{"compound": "MoFeGa", "space_group": "I4mm", "method": "r²SCAN", "remark": "doubtful", "C13 [GPa]": 188.0, "C33 [GPa]": 284.1, "C44 [GPa]": 142.4, "ν_VRH": 0.299, "v_L (polycrystal) [km s⁻¹]": 6.203, "speed of sound (shear waves, polycrystal) [km s⁻¹]": 3.320}
{"compound": "Al3PAsSb", "space_group": "P3m1", "method": "GGA-PBEsol", "C13 [GPa]": 36.49, "C33 [GPa]": 134.9, "C44 [GPa]": 31.40, "ν_VRH": 0.272, "calculated Vickers hardness (empirical relation) [GPa]": 5.494, "v_L (polycrystal) [km s⁻¹]": 5.724}
{"compound": "Mn2Fe3Ge", "space_group": "P63/mmc", "method": "r²SCAN", "C13 [GPa]": 62.66, "C33 [GPa]": 241.1, "C44 [GPa]": 72.73, "highest spin magnetic moment among all atomic sites [Bohr magnetons]": 3.738, "ν_VRH": 0.237, "v_L (polycrystal) [km s⁻¹]": 5.502}
{"compound": "TiMnIr₆", "space_group": "P6̄m2", "method": "r²SCAN", "C13 [GPa]": 176.4, "C33 [GPa]": 547.6, "C44 [GPa]": 115.0, "highest spin magnetic moment among all atomic sites [Bohr magnetons]": 3.404, "ν_VRH": 0.281, "v_L (polycrystal) [km s⁻¹]": 5.128}
{"compound": "COSe", "space_group": "R3m", "method": "r²SCAN+D3(BJ)", "C13 [GPa]": 1.18, "C33 [GPa]": 32.39, "C44 [GPa]": 2.75, "ν_VRH": 0.244}
{"compound": "Pt3In", "space_group": "I4/mmm", "method": "rev-vdW-DF2", "C13 [GPa]": 185.4, "C33 [GPa]": 249.9, "C44 [GPa]": 68.51, "ν_VRH": 0.383, "v_L (polycrystal) [km s⁻¹]": 3.944, "speed of sound (shear waves, polycrystal) [km s⁻¹]": 1.717}
{"compound": "Sr₂PdH₄", "space_group": "I4/mmm", "method": "DFT-LDA", "C13 [GPa]": 28.82, "C33 [GPa]": 84.90, "C44 [GPa]": 18.99, "ν_VRH": 0.275, "v_L (polycrystal) [km s⁻¹]": 4.093, "speed of sound (shear waves, polycrystal) [km s⁻¹]": 2.279}
{"compound": "MgZnSe₂", "space_group": "P4/mmm", "method": "WC", "C13 [GPa]": 40.99, "C33 [GPa]": 145.8, "C44 [GPa]": 36.68, "ν_VRH": 0.259, "v_L (polycrystal) [km s⁻¹]": 4.986, "speed of sound (shear waves, polycrystal) [km s⁻¹]": 2.845}
{"compound": "MoNi₄", "space_group": "R3̄m", "method": "r²SCAN", "C13 [GPa]": 123.0, "C33 [GPa]": 388.0, "C44 [GPa]": 86.16, "highest spin magnetic moment among all atomic sites [Bohr magnetons]": 0.808, "ν_VRH": 0.348, "v_L (polycrystal) [km s⁻¹]": 5.764}
{"compound": "WFeIr₂", "space_group": "P4/mmm", "method": "GGA-PBEsol", "C13 [GPa]": 250.8, "C33 [GPa]": 585.0, "C44 [GPa]": 263.8, "ν_VRH": 0.244, "v_L (polycrystal) [km s⁻¹]": 5.832, "speed of sound (shear waves, polycrystal) [km s⁻¹]": 3.395}
{"compound": "HgZn3Se4", "space_group": "I-42m", "method": "GGA-PBEsol", "C13 [GPa]": 51.71, "C33 [GPa]": 80.70, "C44 [GPa]": 33.73, "ν_VRH": 0.326, "v_L (polycrystal) [km s⁻¹]": 3.886, "speed of sound (shear waves, polycrystal) [km s⁻¹]": 1.974}
{"compound": "NbRhNi2", "space_group": "P4/mmm", "method": "HSE", "C13 [GPa]": 171.4, "C33 [GPa]": 362.6, "C44 [GPa]": 143.9, "ν_VRH": 0.287, "v_L (polycrystal) [km s⁻¹]": 6.343, "speed of sound (shear waves, polycrystal) [km s⁻¹]": 3.467}